tetragonal Al3 Ta1 [I4/mmm, #139], native tantalum interstitial, tetragonal D0_22-ordered, space group I4/mmm (No. 139)
functional: r²SCAN
remark: this method missed its lab check on diffusion in compounds; its lowest form is Ta on Al's site plus Al interstitial
saddle-point energy relative to the unreconstructed defect (along c): 0.72 eV

Zr4Al3 [P6/mmm], interstitial Zr
functional: RPBE
remark: the same calculation in r2SCAN missed its lab check on diffusion in compounds; its lowest form is Zr on Al's site plus Al interstitial; a lower path may exist
saddle-point energy relative to the unreconstructed defect (along c): 0.46 eV

Al3Ni [Pnma], Ni on Al's site paired with one Al vacancy
functional: GGA-PBEsol
remark: the same calculation in r2SCAN missed its lab check on diffusion in compounds; its lowest form is Ni vacancy plus 2 × Ni on Al's site; a lower path may exist
saddle-point energy relative to the unreconstructed defect (along b): 0.99 eV
migration barrier (along c): 1.26 eV
activation energy of diffusion, formation plus migration (along c, stoichiometric crystal at 300 °C): 3.60 eV
migration barrier counted from the lowest metastable state on its path (along c): 0.82 eV
saddle-point energy relative to the unreconstructed defect (along c): 1.01 eV